Computed values

formula, symmetry, case, functional, remark, result
one Nb atom on free-standing graphene with a six-atom hole (one ring) whose 6 rim atoms are replaced by N, -, "where it lands, in a periodic sheet of 66 atoms", r2SCAN+rVV10, -, work function of the atom-bearing side 4.05 eV
gas-phase reaction Al(Me-amd)(CH3)2 → Al(CH3NC(CH2)NCH3)(CH3) + CH4, -, "Me-amd: N,N'-dimethylacetamidinate", r2SCAN-D4//PBE0-D3(BJ), the same calculation in ωB97M-V missed its lab check on main-group barriers, ΔH‡ at 298 K for one step 234.9 kJ/mol
regular network Zn-O bond near the interface of a-InGaZn4O7 with an a-HfO2 overlayer, -, "0.2 Å into the amorphous HfO2 from interface 1, total charge 0, reaction: Zn-O + H2 → Zn-H + H-O", HISS, one path at one site in one model; an end point may not be fully relaxed; the reactants have a lower arrangement; not checked against measurements, "forward reaction barrier 0.26 eV; energy difference between final and initial states, E_f − Ei -0.79 eV"
a-Ga2O3, -, "O atom (bonded to 3 Ga; 3.16 Å from the defect) at interstitial H (charge -1; as H on metal; nearest metals Ga at 1.5 Å, Ga at 2.7 Å, Ga at 2.9 Å, Ga at 3.1 Å and Ga at 3.4 Å)", r²SCAN, "not checked against measurements; a learned potential made the glass; usually not the lowest form at this charge; without the cell's charged background, about 0.2 eV higher per unit of positive charge; with the core hole its sign may differ", initial-state chemical shift of the O 1s binding energy from its mean in the defect-free film 0.22 eV; initial-state ΔBE(O 1s) vs. the same atom without the defect 0.00 eV
bare TiN(100), -, "reaction MoO2Br2 → MoO2Br* + Br*, 1.16 nm² cell", optB88-vdW//r2SCAN+rVV10, not checked against measurements, "reaction energy to the adsorbed products, relative to the separated reactants -3.83 eV"
a-In–Ga–Zn–O with cation ratio In:Ga:Zn = 2:1:2, -, "O atom (bonded to 3 In and 1 Zn; 2.61 Å from the defect) at interstitial H (charge -1; as H on metal; nearest metals Zn at 1.7 Å, Zn at 1.7 Å, In at 2.7 Å, In at 3.2 Å and Zn at 3.4 Å)", r²SCAN, "not checked against measurements; a learned potential made the glass; usually not the lowest form at this charge; without the cell's charged background, about 0.2 eV higher per unit of positive charge; with the core hole its sign may differ", initial-state chemical shift of the O 1s binding energy from its mean in the defect-free film -0.39 eV; initial-state ΔBE(O 1s) vs. the same atom without the defect -0.34 eV
Cl occupying the oxygen site in amorphous 1:3:6 In-Ga-Zn oxide, -, "charge -1, as a chloride ion, with two electrons trapped near it, with Cl bonded to Zn at 2.39 Å, Zn at 2.46 Å, Zn at 2.57 Å", r²SCAN, "a learned potential made the glass; the ion has left its site, so it's more like an interstitial near a neutral vacancy", "highest defect-mode frequency in the harmonic, fixed-host approximation 237 1/cm; Bader charge on that Cl atom -0.67 e"
the reaction CCHCHCHC(C)CHC* → CCHC(C)CHCHCC* + H* on Ru(0001), -, -, rev-vdW-DF2, this method missed its lab check, activation energy from the adsorbed reactant 1.38 eV
"thermal ALD of RhSi on Si-terminated MnP-type RhSi(011) (axes b < a < c) from Rh(Me-amd)(CO)2, then SiHCl3, then H2", -, "doses: 10 Pa for 2 s then 100 Pa for 10 s then 100 Pa for 10 s, with 5 s purges, Me-amd: N,N'-dimethylacetamidinate", a mean-field microkinetic model on rev-vdW-DF2 (worse than guessing on published processes), "this model missed its lab check; growth from the precursor alone may be false; the precursor already loosens a ligand as it lands; the model has no sink for the precursor's carbon, so any that stays limits growth; unlimited, CVD-like growth from an endless supply of gas, off the film's composition, with solid C favoured", net Rh GPC at 200 °C 4.1 atoms/nm²; net Si GPC at 200 °C 0.30 atoms/nm²; net Rh GPC at 300 °C 380 atoms/nm²; net Si GPC at 300 °C 2.1 atoms/nm²; net Rh GPC at 400 °C 14000 atoms/nm²; net Si GPC at 400 °C 2.9 atoms/nm²
"hydroxylated rutile SnO2(110), with 4.7 terminal OH and 4.7 bridging OH per nm², after adsorbing 6.2 HCl per nm²", -, "removal of one surface atom as H2O(g), cell area 1.29 nm²", HSE06//r2SCAN+rVV10, not checked against measurements; an upper bound; sensitive to the slab's thickness, "minimum removal energy over the sites sampled, any ligands coming from the surface 0.93 eV"
gas-phase reaction SiH3(OtBu) → SiH3(OH) + Me2C=CH2, -, -, PBE0-D3(BJ), not checked against measurements, "enthalpy of activation, ΔH‡, at T = 298 K for one step 223.3 kJ/mol; single-step entropy of activation, ΔS‡, at 298 K and 1 bar 13 J/(mol K)"
gaseous InMe2(PH3), -, name: dimethyl(phosphine)indium, ωB97M-V without VV10//ωB97X-D3(BJ), -, dipole moment μ 2.94 D
IrSi, Pnma, "C trapped at a vacancy of Si, C next to 4 Ir", r²SCAN, not checked against measurements, "vacancy trapping energy of interstitial carbon neglecting zero-point energy (positive when trapping is favorable) 1.86 eV; Eb of interstitial C to the vacancy (with ZPE, Eb > 0 for attraction) 1.88 eV"
gas-phase bond fission of GeHBr3 yielding GeHBr2 + Br, -, -, CCSD(T)//ωB97X-D3(BJ), not checked against measurements, dissociation energy at 0 K 3.29 eV
oxygen vacancy (V_O) close to the interface between amorphous SiO2 and amorphous InGaZnO4, -, "1.2 Å into a-InGaZnO4 from interface 2, 3 In neighbors, EF = E_VBM(a-InGaZnO4), O2 molecule reference", HSE06, one site in one model; not converged with the cell's size; an unsure charge correction; not checked against measurements, "formation energy, charge state -2 9.38 eV"
amorphous indium gallium oxide with an atomic In:Ga ratio of 2:1, -, "O atom (bonded to 1 In and 2 Ga; 3.52 Å from the defect) at interstitial H (charge +1; as a hydroxyl; nearest metals Ga at 2.5 Å, Ga at 2.6 Å, Ga at 2.6 Å, In at 2.8 Å and In at 2.9 Å)", LAK on r2SCAN geometries, "such values missed their lab check; a learned potential made the glass; the sign means little, as η is near 1", ¹⁷O quadrupole coupling constant (C_Q) 4.25 MHz
"H2S adsorbed on zinc-blende ZnS(110), with one H2S for each top Zn, a third of them split into SH and H", -, "non-dissociative adsorption, θ = 0.82 nm⁻²", ωB97M-V//r2SCAN+rVV10, not checked against measurements, adsorption energy (negative if bound) -0.34 eV
polar orthorhombic (Pca21) ZrO2 with Ca on 3.12% of the cation sites and compensating vacancies on 1.56% of the O sites, -, "(001)-oriented film at 0% epitaxial strain, biaxial, one Zr31CaO63 special quasirandom structure, uniform switching through the t-phase", r2SCAN+rVV10, not checked against measurements, "polarization reversal barrier 32.8 meV per formula unit; energy of the polarization-reversed state with respect to the starting state, for a fixed dopant arrangement 14.2 meV per formula unit; Ps along c (ΔP/2) 48.6 μC/cm2"
the gas-phase dissociative ionization e⁻ + GaH3 → GaH2 + H⁺ + 2 e⁻, -, -, r2SCAN-D4//ωB97X-D3(BJ), not checked against measurements, thermodynamic energy threshold E_thr at 0 K 16.92 eV
ordered Hf0.5Zr0.5O2, No. 7, "pair made of an O vacancy and O-site N, polar orthorhombic phase, Hf and Zr in alternate (001) planes, charge 0, spin 1/2, on the O site with 1 Hf and 2 Zr at a mean 2.11 Å and the O site with 2 Hf and 2 Zr at a mean 2.19 Å, about C1 symmetry, nucleus: Hf with 6 O at 2.06 to 2.27 Å and 1 N at 2.15 Å, 6.1 Å from the atom with the most spin", HSE06, the isotropic part lacks core polarization, Hf-177 isotropic HFCC 25.1 MHz; axial hyperfine constant b of hafnium-177 with A∥ = a + 2b 0.89 MHz
amorphous InGaZnO4, -, "O atom (bonded to 2 In and 2 Zn; 2.72 Å from the defect) at an O vacancy holding one H (charge +1; as H on metal; the missing O was bonded to 3 In and 1 Zn; nearest metals Zn at 1.8 Å, In at 2.1 Å, In at 2.4 Å, In at 2.5 Å and Ga at 3.6 Å)", HSE06 on r2SCAN geometries, such values missed their lab check; a learned potential made the glass, ¹⁷O quadrupole coupling constant (C_Q) -2.18 MHz
Al(Me-amd)(C2H5)2* dissociation into Al(Me-amd)(C2H5)* and C2H5* on Al/Rh-terminated RhAl(110), -, "Me-amd: N,N'-dimethylacetamidinate", optB88-vdW//rev-vdW-DF2, the same calculation in rev-vdW-DF2 missed its lab check, activation energy from the adsorbed reactant 0.16 eV; ETS relative to the gas-phase reactant -1.67 eV
substitutional Ru at a top-layer Ni site of the Ni-terminated δ-Ni2Si(100) surface, -, c > a > b cell setting, BEEF-vdW on rescaled rev-vdW-DF2 geometries, the same calculation in rev-vdW-DF2 missed its lab check on pure metals, segregation energy E_seg with respect to the same type of site at a depth of 4.4 Å (negative if this site is favoured) 0.48 eV
wurtzite AlN with Zn on 16.7% of the cation sites and Si on 16.7% of the cation sites, -, "(0001) film at -1% biaxial strain, one quasi-random Al32Zn8Si8N48 cell", r2SCAN+rVV10, -, average Bader charge of Al 2.50 e; average Bader charge of Zn 1.11 e; average Bader charge of Si 3.16 e; average Bader charge of N -2.38 e